GAM run on α-Si3N4 finished: mean electronic relative permittivity = 4.107, long-wavelength refractive index (mean over directions) = 2.027, birefringence (extraordinary less ordinary index) = -0.013; vs experiment: refractive index 2.1 (α, single crystal); Si3N4 (amorphous): electronic permittivity 4.2
PBEsol run on cadmium magnesium zinc sulfide Cd2Mg3ZnS6 [P1] finished: mean electronic relative permittivity = 5.060, long-wavelength refractive index (mean over directions) = 2.249
r2SCAN+D4 run on barium magnesium telluride BaMgTe2 [Cm] finished: mean electronic relative permittivity = 6.654, long-wavelength refractive index (mean over directions) = 2.579
r2SCAN run on FrNa2AsTe4 [I-42m] (remark: doubtful) finished: mean electronic relative permittivity = 5.263, long-wavelength refractive index (mean over directions) = 2.294
r2SCAN+D3(BJ)-ATM run on calcium lanthanum niobium oxide Ca2LaNbO6 [I4/m] finished: mean electronic relative permittivity = 4.379, long-wavelength refractive index (mean over directions) = 2.093, birefringence (extraordinary less ordinary index) = 0.035
PBEsol run on barium silver phosphide Ba2AgP [R3m] (remark: doubtful) finished: mean electronic relative permittivity = 11.09, mean lattice thermal conductivity at 300 K = 0.742 W/(m K), lattice thermal conductivity across the c axis at 300 K = 0.768 W/(m K), lattice thermal conductivity along the c axis at 300 K = 0.690 W/(m K), mean lattice thermal conductivity at 300 K with a single isotope of each element = 0.743 W/(m K), long-wavelength refractive index (mean over directions) = 3.330
PBEsol run on zinc aluminum bismuth oxide Zn2AlBiO6 [R3], ε_biax = -1% in the (11-20) plane (remark: doubtful) finished: mean electronic relative permittivity = 5.764, long-wavelength refractive index (mean over directions) = 2.401
r2SCAN run on K2PbSe2O8 [R-3m], -0.8% biaxial strain in the (11-20) plane finished: mean electronic relative permittivity = 3.095, long-wavelength refractive index (mean over directions) = 1.759
SOGGA run on Cs2SeI4 [I4/mmm], +2.4% biaxial strain in the (001) plane, other dimensions held finished: mean electronic relative permittivity = 3.534, long-wavelength refractive index (mean over directions) = 1.880
PBEsol run on TiSiO4 [Cmmm] (remark: doubtful) finished: mean electronic relative permittivity = 5.714, mean lattice thermal conductivity at 300 K = 23.89 W/(m K), mean lattice thermal conductivity at 300 K with a single isotope of each element = 24.08 W/(m K), long-wavelength refractive index (mean over directions) = 2.390
r2SCAN+D3(BJ) run on Ag2ScBO4 [I-4], shear strain of +3.6% between the [100] and [001] directions finished: mean electronic relative permittivity = 4.600, long-wavelength refractive index (mean over directions) = 2.145
PBEsol run on LaGeNO2 [Imma] (remark: doubtful) finished: mean electronic relative permittivity = 7.049, long-wavelength refractive index (mean over directions) = 2.655
PBEsol run on BaAlGaO4 [Cc] finished: mean electronic relative permittivity = 3.267, long-wavelength refractive index (mean over directions) = 1.807
r2SCAN run on ordered KAuSe1.5S0.5 [Amm2] finished: mean electronic relative permittivity = 6.849, long-wavelength refractive index (mean over directions) = 2.617
PBEsol run on cesium lead oxide Cs2Pb2O3 [I2_13] finished: mean electronic relative permittivity = 4.809, long-wavelength refractive index (mean over directions) = 2.193, birefringence (extraordinary less ordinary index) = 0.000
EV93 run on barium strontium sulfide Ba2SrS3 [P-3m1] finished: mean electronic relative permittivity = 4.343, long-wavelength refractive index (mean over directions) = 2.084, birefringence (extraordinary less ordinary index) = 0.004
EV93 run on Ca2OsO6 [P-3] (remark: doubtful) finished: mean electronic relative permittivity = 7.572, long-wavelength refractive index (mean over directions) = 2.752
PBEsol run on SrCaMgTeO6 [Cm] finished: mean electronic relative permittivity = 3.794, long-wavelength refractive index (mean over directions) = 1.948
PBEsol run on Mg2CdZnSe4 [I-42m] finished: mean electronic relative permittivity = 5.984, long-wavelength refractive index (mean over directions) = 2.446, birefringence (extraordinary less ordinary index) = -0.041
LDA run on ordered NaIn0.5Ga0.5Se2 [I-42m] (remark: doubtful) finished: mean electronic relative permittivity = 5.750, long-wavelength refractive index (mean over directions) = 2.398
r2SCAN run on B6As3PSb2 [P1] finished: mean electronic relative permittivity = 9.956, long-wavelength refractive index (mean over directions) = 3.155
PBEsol run on CsSrInI6 [P312] finished: mean electronic relative permittivity = 3.462, long-wavelength refractive index (mean over directions) = 1.861
PBEsol run on Mg2HgZn2Te5 [I-4m2], at 1.5 GPa (remark: doubtful) finished: mean electronic relative permittivity = 8.247, long-wavelength refractive index (mean over directions) = 2.872
r2SCAN+D3(BJ)-ATM run on SnHfSiGeO7 [P1] finished: mean electronic relative permittivity = 3.971, long-wavelength refractive index (mean over directions) = 1.993